DFT results

| crystal | space group | case | functional | remark | result |
|---|---|---|---|---|---|
| NbCo2 | Fd-3m | neutral Nb vacancy, 24-atom cell | PBEsol | - | density of states within about 0.4 eV of the Fermi energy 1.428 states/eV per atom |
| ordered PtS₀.₅Se₁.₅ | P3m1, trigonal | tellurium dopant on a selenium site (TeSe) (site 1 of 3), 1 in 12 | PBE+D3(BJ) | - | density of states within about 0.4 eV of the Fermi energy 0.251 states/eV per atom |
| NbWS₃Se | P1, triclinic | phosphorus dopant on a selenium site (PSe) (next to 2 Nb and 1 W), 1 in 4 | r2SCAN+D3(BJ) | - | density of states within about 0.4 eV of the Fermi energy 0.429 states/eV per atom |
| InGaSe₃ | R3c, rhombohedral | germanium dopant on a gallium site (GeGa), 25% Ge | LDA | - | density of states within about 0.4 eV of the Fermi energy 0.168 states/eV per atom |
| Laves phase CsBi₂ | Fd3̄m, cubic | tin dopant on a bismuth site (SnBi), 1 in 16 | PBE | doubtful | density of states within about 0.4 eV of the Fermi energy 0.387 states/eV per atom |
| PdAu₂Cu₅ | P4/mmm, tetragonal | mercury dopant on a gold site (HgAu) (next to 12 Cu), 25% Hg | vdW-DF-cx | - | density of states within about 0.4 eV of the Fermi energy 0.264 states/eV per atom |
| TiCrP | P6̄2m, hexagonal | manganese dopant on a chromium site (MnCr), 1 in 9 | WC | - | density of states within about 0.4 eV of the Fermi energy 0.550 states/eV per atom |
| TiTaAl6 | P4/mmm | neutral Al vacancy (next to 8 Al and 4 Ti), 32-atom cell | LAK | - | density of states within about 0.4 eV of the Fermi energy 0.378 states/eV per atom |
| SrAg₄Sb₂ | R3̄m, rhombohedral | - | PBEsol | - | density of states within about 0.4 eV of the Fermi energy 0.175 states/eV per atom |
| MoW₂Re | Ama2, orthorhombic | - | RPBE | - | density of states within about 0.4 eV of the Fermi energy 0.750 states/eV per atom; energy of mixing ΔE_mix (reference states: W₃Re and Mo₃Re, both in space group Pm3̄n) -6.049 meV/atom |
| ordered SrCuSi₀.₅Ge₀.₅ | Pmm2, orthorhombic | neutral silicon self-interstitial (Siᵢ), 24-atom cell | revPBE+D3(BJ) | - | density of states within about 0.4 eV of the Fermi energy 0.449 states/eV per atom |
| 1T-TiTe₂ | - | neutral vacant titanium site (VTi), 27-atom cell | rev-vdW-DF2 | - | density of states within about 0.4 eV of the Fermi energy 0.545 states/eV per atom |